Simulation summary

[LAK on r2SCAN geometries] amorphous In-Ga-Zn-O (In:Ga:Zn = 2:1:2), In atom (with a share of the trapped electrons; neighbours O at 2.14, 2.15 and 2.35 Å; nearest metal Zn at 2.71 Å; 3.26 Å from the defect) at interstitial H (charge -1; as a hydroxyl; nearest metals Ga at 2.3 Å, Zn at 2.4 Å, In at 2.9 Å, Zn at 3.1 Å and In at 3.3 Å) (remark: such values missed their lab check, which had only other elements; a learned potential made the glass; the structure isn't a minimum in HSE06; metals trap two of the electrons, and in HSE06 such forms are almost never as stable as charge +1; includes a lasting rearrangement of the glass): C_Q (e²qQ/h) of ¹¹⁵In = -432 MHz, quadrupolar asymmetry = 0.29
[HSE06 on r2SCAN geometries] amorphous InZnO_x (In/Zn = 1/1), In atom (bonded to 6 O; 2.00 Å from the defect) at an O vacancy (charge +2; the missing O was bonded to 3 In and 1 Zn; nearest metals In at 2.0 Å, Zn at 2.2 Å, In at 2.4 Å, In at 2.5 Å and In at 3.5 Å) (remark: such values missed their lab check, which had only other elements; a learned potential made the glass): C_Q (e²qQ/h) of ¹¹⁵In = 138 MHz
[LAK on r2SCAN geometries] amorphous InGaO_x (In/Ga = 1/1), In atom (bonded to 6 O; 3.16 Å from the defect) at interstitial H (charge -1; as a hydroxyl; nearest metals Ga at 2.3 Å, Ga at 2.5 Å, In at 2.5 Å, In at 3.2 Å and In at 3.2 Å) (remark: such values missed their lab check, which had only other elements; a learned potential made the glass; metals trap two of the electrons, and in HSE06 such forms are almost never as stable as charge +1; includes a lasting rearrangement of the glass): C_Q (e²qQ/h) of ¹¹⁵In = -239 MHz
[LAK on r2SCAN geometries] amorphous In-Ga oxide (In:Ga = 1:2), In atom (neighbours O at 2.08, 2.08, 2.11, 2.12 and 2.24 Å; nearest metal Ga at 2.91 Å; 2.49 Å from the defect) at an O vacancy (charge +2; the missing O was bonded to 2 In and 1 Ga; nearest metals Ga at 2.2 Å, In at 2.5 Å, Ga at 2.5 Å, In at 2.9 Å and In at 3.5 Å) (remark: such values missed their lab check, which had only other elements; a learned potential made the glass; the sign means little, as η is near 1): C_Q (e²qQ/h) of ¹¹⁵In = -204 MHz, quadrupolar asymmetry = 0.92
[r2SCAN meta-GGA] amorphous InZnO_x (In/Zn = 5/1), In atom (neighbours O at 2.02, 2.05, 2.11, 2.22 and 2.23 Å; nearest metal In at 3.26 Å; 2.85 Å from the defect) at interstitial H (charge +1; as a hydroxyl; nearest metals In at 2.6 Å, In at 2.8 Å, In at 2.9 Å, In at 2.9 Å and In at 3.1 Å) (remark: such values missed their lab check, which had only other elements; a learned potential made the glass): C_Q (e²qQ/h) of ¹¹⁵In = 259 MHz, quadrupolar asymmetry = 0.66
[LAK on r2SCAN geometries] amorphous InZnO_x (In/Zn = 1/3), In atom (bonded to 6 O at 2.03 to 2.30 Å), quenched, defect-free, sample ID 7 (remark: such values missed their lab check, which had only other elements; a learned potential made the glass): C_Q (e²qQ/h) of ¹¹⁵In = 204 MHz
[r2SCAN meta-GGA] amorphous In-Ga-Zn-O (In:Ga:Zn = 1:1:4), In atom (with a share of the trapped electrons; neighbours O at 2.07, 2.11 and 2.19 Å; nearest metal In at 2.75 Å; 4.09 Å from the defect) at interstitial H (charge -1; as a hydroxyl; nearest metals Zn at 2.5 Å, In at 2.6 Å, Zn at 2.9 Å, In at 2.9 Å and Zn at 3.4 Å) (remark: such values missed their lab check, which had only other elements; a learned potential made the glass; metals trap two of the electrons, and in HSE06 such forms are almost never as stable as charge +1; includes a lasting rearrangement of the glass): C_Q (e²qQ/h) of ¹¹⁵In = 239 MHz, quadrupolar asymmetry = 0.77
[LAK on r2SCAN geometries] amorphous In-Ga-Zn oxide (In:Ga:Zn = 10:1:1), In atom (bonded to 5 O at 2.10 to 2.32 Å), defect-free, quenched sample 5 (remark: such values missed their lab check, which had only other elements; a learned potential made the glass): C_Q (e²qQ/h) of ¹¹⁵In = 71 MHz
[r2SCAN meta-GGA] amorphous InGaO_x (In/Ga = 3/1), In atom (bonded to 6 O; 3.71 Å from the defect) at an O vacancy (charge +2; the missing O was bonded to 2 In and 2 Ga; nearest metals Ga at 2.3 Å, In at 2.3 Å, Ga at 2.4 Å, In at 2.6 Å and Ga at 3.4 Å) (remark: such values missed their lab check, which had only other elements; a learned potential made the glass; includes a lasting rearrangement of the glass): C_Q (e²qQ/h) of ¹¹⁵In = -177 MHz, quadrupolar asymmetry = 0.89
[r2SCAN meta-GGA] glassy In₂O₃, In atom (bonded to 5 O; to 6 O without the defect; 2.62 Å from the defect) at an O vacancy with one H 2.6 Å away (charge -1; as H on metal; the missing O was bonded to 4 In; the metals nearest to the vacant site are In at 1.8 Å, In at 2.1 Å, In at 2.3 Å, In at 3.0 Å and In at 3.9 Å) (remark: such values missed their lab check, which had only other elements; a learned potential made the glass; it may ionize in a larger cell; metals trap two of the electrons, and in HSE06 such forms are almost never as stable as charge +1): C_Q (e²qQ/h) of ¹¹⁵In = 292 MHz, quadrupolar asymmetry = 0.67
[r2SCAN meta-GGA] amorphous In-Ga-Zn-O (In:Ga:Zn = 3:2:1), In atom (bonded to 6 O; 2.92 Å from the defect) at interstitial H (charge +1; as a hydroxyl; nearest metals Zn at 2.4 Å, Ga at 2.5 Å, Zn at 2.5 Å, In at 2.9 Å and In at 3.1 Å) (remark: such values missed their lab check, which had only other elements; a learned potential made the glass): C_Q (e²qQ/h) of ¹¹⁵In = 172 MHz, quadrupolar asymmetry = 0.60
[r2SCAN with semicore states] amorphous In-Ga-Zn-O (In:Ga:Zn = 2:1:3), In atom (bonded to 6 O at 2.14 to 2.26 Å), quenched, defect-free, sample ID 3 (remark: such values missed their lab check, which had only other elements; a learned potential made the glass): C_Q (e²qQ/h) of ¹¹⁵In = 168 MHz